DFT results

| formula | symmetry | system | functional | remark | result | lab value |
|---|---|---|---|---|---|---|
| orthorhombic Mg$_2$TiSiN$_4$ | Pmc2$_1$ | - | HSE06 | - | volume 11.3 Å³ per atom | - |
| orthorhombic HfIrAg | Cmcm | - | SevenNet-0 (machine-learned potential) | doubtful: it relaxed to a cell whose proportions differ from the given one's by over 8%; without LO-TO splitting | top optical phonon 159 cm⁻¹ | - |
| tetragonal Al$_2$TeS | P4/mmm | - | PBEsol | - | volume 21.0 Å³ per atom | - |
| trigonal CaPbSeO$_6$ | P312 | - | HSE06 | - | calculated band gap 3.29 eV | - |
| MoCu3 | Fm-3m | - | PBEsol | - | calculated band gap 0.00 eV | - |
| monoclinic BiP | P2$_1$/m | under 0.5 GPa pressure | PBEsol | - | density of states within about 0.2 eV of the Fermi level 0.407 states/eV per atom; mean Fermi velocity 8.040 10⁵ m/s; enthalpy relative to the C2/m structure -23.16 meV/atom | - |
| monoclinic Cd$_3$SbCl$_3$ | Pm | - | r2SCAN | - | bulk modulus 15 GPa | - |
| tetragonal LaCdIn$_2$Al$_4$ | P4/mmm | +3% [110] uniaxial strain, lateral dimensions fixed | HSE12s | - | density of states within about 0.2 eV of the Fermi level 0.328 states/eV per atom | - |
| NiAl3 | Pmmm | +0.8% biaxial strain in the (001) plane | r2SCAN | - | lattice constant a 2.805 Å; lattice constant b 3.656 Å; lattice constant c 5.389 Å; density 4.195 g/cm³; mean distance to the nearest neighbour 2.605 Å; shortest distance from Ni to its first shell of neighbours 2.633 Å | unstrained NiAl3 (ε, Pnma): density = 3.95 g/cm³ |
| tetragonal AgFeRh$_4$Al$_2$ | P4/mmm | - | r2SCAN | - | density of states within about 0.2 eV of the Fermi level 0.411 states/eV per atom; spin polarisation near the Fermi level -26.60 %; shear modulus (Hill average) 83.94 GPa; Young's modulus (Hill average) 221.2 GPa; elastic constant C11 325.6 GPa; elastic constant C12 115.3 GPa | - |
| tetragonal Mg$_2$Ta$_2$Sc | I4/mmm | - | LDA | - | calculated band gap 0.00 eV | - |
| orthorhombic FePt$_3$Ni$_2$ | Cmmm | - | LDA | doubtful: it includes the strain energy of another functional's geometry | energy of formation -0.12 eV per atom | - |
| Nb2Au | C2/m | - | HSE06 | - | calculated band gap 0.00 eV | - |
| As2Ir2O7 | Fd-3m | - | r2SCAN | - | density 8.787 g/cm³; mean distance to the nearest neighbour 2.023 Å; lattice constant a 9.923 Å; mean distance from the As site to its 2 nearest neighbours 2.148 Å | - |
| monoclinic Ag$_8$In$_3$ | C2/m | sheared by +3.6% between the [100] and [010] axes | BEEF-vdW | - | density of states within about 0.4 eV of the Fermi level 0.281 states/eV per atom | - |
| tetragonal In$_2$MoO$_6$ | I-42m | - | PBEsol | - | elastic constant C33 235.2 GPa; elastic constant C44 42.74 GPa; Poisson's ratio (Hill average) 0.355; longitudinal speed of sound in a polycrystal 5.866 km/s; transverse speed of sound in a polycrystal 2.778 km/s; elastic Debye temperature 397.0 K | - |